Calculated properties

Calculations on Ca3Al3NbSi2O14(10-10) surface (P321) (O termination above Ca) with r²SCAN yield an outer atoms move out from slab middle (O) of -0.10 Å. Calculations on yttrium oxyfluoride(101) surface (Pnma) (F (out of YF) termination above Y (out of YF) and O, from the bulk band edges) with r²SCAN yield an ionization energy of 6.01 eV.